Computed values

crystal; case; functional; remark; full width at half maximum of the emission band at 0 K for hole capture at charge -1 [eV]
hexagonal La2O3; lanthanum-site silicon, net spin moment: 1 μB for charge 0, 0 μB for charge -1, metastable defect configuration for charge 0; DFT-HSE06; "one charge is never the lowest (negative U); the host also self-traps holes; such values missed their lab check"; 0.54